Simulation summary

r2SCAN-L run on AlAgPtRu (F-43m, no. 216) finished: cell volume per atom = 15.4 A^3/atom
HSE06+D3 run on C7H5P (Pc, no. 7) finished: a = 4.023 Å, length of lattice vector b = 5.774 Å, c = 13.96 Å, theoretical density = 1.235 g/cc, avg. NN distance r_NN = 1.163 Å, interaxial angle β in the conventional cell = 95.08 deg
PBEsol run on Al3Cu6NbTi2 (P4/mmm, no. 123), ε_biax = -1.5% in the (001) plane, all other strains zero finished: net spin moment = 0.08 μB per atom
r2SCAN run on InGa2B2Bi5 (R3m, no. 160), +3.6% (0001) biaxial strain finished: a = 4.434 Å, c = 53.13 Å, theoretical density = 7.273 g/cc, avg. NN distance r_NN = 2.585 Å, d_min(In–first shell) = 2.866 Å, maximum distance from In to its first-shell neighbors = 2.912 Å
r2SCAN run on Si4SO7 (R3, no. 146) finished: electron effective mass = 0.33 m₀
r2SCAN run on PbInTlCaCl6 (R3, no. 146) finished: cell volume per atom = 31.9 A^3/atom
PET-OMat-S (machine-learned potential) run on GeSnC (Imma, no. 74) finished: cell volume per atom = 21.4 A^3/atom
rVV10 run on C12H24As2Te2 (P-1, no. 2) finished: enthalpy of formation = -0.05 eV atom⁻¹
SevenNet-0 (machine-learned potential) run on Bi2AcLi2K (P-3m1, no. 164) finished: cell volume per atom = 32.3 A^3/atom
r2SCAN run on TaNi2ScO6 (R3, no. 146) finished: C33 = 284.5 GPa, C44 = 88.90 GPa, maximum site-projected spin moment = 1.630 μ_B, ν (Hill average) = 0.314, v_L (polycrystal) = 6.681 km/s, speed of sound (shear waves, polycrystal) = 3.477 km/s
PBEsol run on ordered NaAl0.5Ga0.5S2 (C2, no. 5) finished: bulk modulus = 30 GPa
HISS run on AgHF2 (P6_3/mmc, no. 194), ε_biax = +2.4% in the (0001) plane, all other strains zero finished: calculated minimum direct band gap = 4.751 eV, total energy per atom referenced to zero strain = 3.672 meV per atom, mean biaxial stress (tension positive) = 1.599 GPa
r2SCAN run on La2AsBi (Imma, no. 74) finished: theoretical density = 7.019 g/cc, avg. NN distance r_NN = 3.175 Å, a = 9.078 Å, length of lattice vector b = 12.86 Å, c = 9.108 Å
HSE06 run on Mn8CdCaAs4 (P2/m, no. 10) finished: net spin moment = 2.40 μB per atom
r2SCAN run on Y2Ga3 (Cmcm) finished: a = 4.224 Å, length of lattice vector b = 25.39 Å, c = 4.127 Å, theoretical density = 5.808 g/cc, avg. NN distance r_NN = 2.699 Å
mBEEF run on GaZnNi4Hf2 (P-3m1, no. 164) finished: D(E) averaged from about 0.2 eV below to about 0.2 eV above E_F = 0.614 states/eV per atom